With r2SCANh, we obtain for Sc2CS in R3m (+1% biaxial strain in the (0001) plane) a calculated energy gap of 0.95 eV.

With r2SCAN, we obtain for SrGa2P2 in R-3m a formation energy of -0.79 eV atom⁻¹.

Calculations on trigonal Y2In3Ga3N8 in P3m1 with Hartree-Fock yield a volume of 14.8 Å3/atom.

Calculations on trigonal Mg2Rh in P-3m1 with PBEsol yield a C33 of 164.7 GPa, a C44 of 26.62 GPa, an isotropically averaged Drude plasma energy of 5.121 eV, an unscreened plasma energy in the basal plane of 5.192 eV, a Drude ħω_p (c-axis component) of 4.977 eV and a ρ × λ (directional average) of 11.91 10⁻¹⁶ Ω m².